Calculated properties

According to PBEsol, Y$_{2}$BiAlO$_{6}$ [Fm$\bar{3}$m] (remark: doubtful: the gap is so narrow that the bands may be inverted) has an average electron effective mass of 0.56 m_e.
At the LDA level, CaMnS$_{2}$ [R3m] (remark: not the ground state; doubtful) shows an average electron effective mass of 3.37 m_e.
Experimentally, unstrained In2O3 (Ia-3) has an electron mass of 0.3 m_e (crystalline). At the PBEsol level, rh-indium oxide (+1.5% biaxial strain in the (0001) plane) shows an average electron effective mass of 0.14 m_e.
According to PBE+D3(BJ), Hf$_{3}$Se$_{2}$S$_{4}$ [P$\bar{1}$] (remark: doubtful) has an average electron effective mass of 0.49 m_e.
According to PBEsol, Ag$_{2}$TaNbO$_{6}$ [R3] (-2% biaxial strain in the (0001) plane) has an average electron effective mass of 0.50 m_e.
At the PBE+D3(BJ) level, TaMo₂ReS₈ [No. 25] (+2% biaxial strain in the (010) plane) (remark: doubtful) shows an average electron effective mass of 1.06 m_e.
According to GFN1-xTB (tight binding), GeSi$_{2}$N$_{4}$ [Pm] (-1% uniaxial strain along [001]) (remark: doubtful) has an average electron effective mass of 1.30 m_e.
At the PBE level, Pb$_{7}$S$_{4}$Se$_{3}$ [R$\bar{3}$m] (+2.25% uniaxial strain along [0001], other dimensions held) shows an average electron effective mass of 0.15 m_e.